formula	symmetry	theory	orbital magnetic moment of the most magnetic atom (r2SCAN) [μ_B]
TaMnAl	Cmcm	r2SCAN with spin-orbit coupling in second variation	-0.001
Fe2Pd2Pt	I4/mmm	r2SCAN with spin-orbit coupling in second variation	0.058
Cr2Te3	P-31c	r2SCAN with spin-orbit coupling in second variation	-0.003
Mn2BiAs	Pnma	r2SCAN with spin-orbit coupling in second variation	0.035